{"compound": "wurtzite GaN", "space_group": "P6_3mc, no. 186", "system": "(Be_i–Cd_Ga) defect complex, +1 charge state, slightly distorted from Cs to C1 symmetry", "method": "DFT (r2SCAN)", "length of the shortest Be–N bond at the defect center [angstrom]": 1.602, "total spin magnetic moment [μ_B]": 0}